First-principles data

Crystal & Symmetry & Theory & Refractive index n & n$_{max}$ − n$_{min}$ \\
\hline
NaHoTi$_2$O$_6$ & P2$_1$/m & r2SCAN, of the electrons alone, at long wavelengths & 2.380 & 0.161 \\